{"compound": "AgCuCdSiTe4", "space_group": "I-4, No. 82", "system": "Sb-for-Si substitution", "method": "the study of a defect (r²SCAN+rVV10, against HSE06's band edges)", "E_f(defect) at EF = (EV + EC)/2 for the most favorable chemical potentials [eV]": 1.14}
{"compound": "ScGaO3", "space_group": "P63cm", "system": "Ru on Sc's site", "method": "the study of a defect (r²SCAN, against HSE06's band edges)", "E_f(defect) at EF = (EV + EC)/2 for the most favorable chemical potentials [eV]": 0.51}